Calculated properties

Formula & Space group & Case & Theory & Remark & Formation energy [eV per atom] & lab value \\
\hline
Ti6CoCu5 & C2/m & - & LDA & doubtful: it includes the strain energy of another functional's geometry & -0.10 & - \\
MgCN$_{2}$ & R-3m & - & r2SCAN+rVV10 & - & -0.81 & formation enthalpy = -61 kcal/mol (298 K) \\
SrLa$_{2}$CuAg$_{5}$ & Amm2 & - & r2SCAN & - & -0.25 & - \\
Bi$_{2}$GeO$_{5}$ & Cmc2$_{1}$ & - & SCAN & doubtful: it includes the strain energy of another functional's geometry & -1.48 & - \\
Zr$_{4}$Ti$_{4}$Zn$_{4}$GaSi$_{3}$ & I222 & - & PBEsol & - & -0.45 & - \\
TiCo$_{8}$ & I4/mmm & - & PBEsol & - & -0.09 & - \\
SrHOBr & P6$_{3}$mc & - & WC & doubtful: it includes the strain energy of another functional's geometry & -2.09 & - \\
V5RhPt4 & P4/mmm & - & PBEsol & - & -0.54 & - \\
InGa4P4Sb & Imm2 & - & PET-OMat-S (machine-learned potential) & - & -0.29 & - \\
Sc$_{2}$AlN$_{3}$ & P2$_{1}$/m & - & PET-MAD-S 1.6 (machine-learned potential) & - & -1.91 & - \\
Hf$_{2}$TiMoSi$_{2}$ & P2$_{1}$/m & - & r2SCAN+SOC & doubtful: it includes the strain energy of another functional's geometry & -0.76 & - \\
TiNiAs & Pnma & - & MS1 & doubtful: it includes the strain energy of another functional's geometry & -0.84 & - \\
Sc$_{3}$RhAl$_{3}$Si$_{2}$ & P-62m & - & SevenNet-l3i5 (machine-learned potential) & - & -0.85 & - \\
PtAu$_{4}$Cu$_{5}$ & P4/mmm & - & r2SCAN & - & -0.09 & - \\
Mg2NbN3 & C2/c & - & HSE06 & doubtful: it includes the strain energy of another functional's geometry & -1.16 & - \\
Ru$_{3}$PtGeSi$_{3}$ & P4mm & - & r2SCAN+SOC & doubtful: it includes the strain energy of another functional's geometry & -0.37 & - \\
PbZnTe$_{2}$ & P3m1 & two-dimensional crystal, 1L & PBEsol & doubtful: it includes the strain energy of another functional's geometry & -0.16 & - \\
HfZrSn & P-62m & - & r2SCAN+SOC & doubtful: it includes the strain energy of another functional's geometry & -0.49 & - \\
PtNi$_{2}$CuAl$_{4}$ & P4mm & - & r2SCAN & - & -0.65 & - \\
ordered TaCo$_{6}$Al$_{0.5}$Ga$_{0.5}$ & I4/mmm & - & r2SCAN & doubtful: it includes the strain energy of another functional's geometry & -0.09 & - \\
Mg2LaZn2Sn2 & R-3m & - & HSE06 & doubtful: it includes the strain energy of another functional's geometry & -0.35 & - \\
Pt$_{3}$Cu$_{4}$ & I4/mmm & - & HSE06 & doubtful: it includes the strain energy of another functional's geometry & -0.15 & - \\
Ga$_{2}$B$_{3}$N$_{3}$As$_{2}$ & Cm & - & HSE06 & - & -0.05 & - \\
FeRu$_{2}$B$_{3}$ & R32 & - & SCAN+rVV10 & - & -0.22 & - \\
Co10Ni3Pt3 & Imm2 & - & MACE-MPA-0 (machine-learned potential) & - & -0.02 & - \\
V8Ga4BC3 & R3m & - & r2SCAN & - & -0.55 & - \\
IrNiGe2 & Pmc21 & - & HSE06 & doubtful: it includes the strain energy of another functional's geometry & -0.41 & - \\
Mn$_{5}$Al & Cmmm & - & r2SCAN & doubtful: it includes the strain energy of another functional's geometry & 0.13 & - \\
Ca4Rh4SnSi2GeN4 & Pm & - & HSE06 & - & -0.88 & - \\
Ag4In2SbAsSe8 & Cm & - & PBEsol & - & -0.17 & - \\
FeRh2S4 & Fd-3m & - & optB88-vdW & - & -0.64 & - \\
V$_{9}$Ir & C2/m & - & r2SCAN-L & doubtful: it includes the strain energy of another functional's geometry & -0.21 & - \\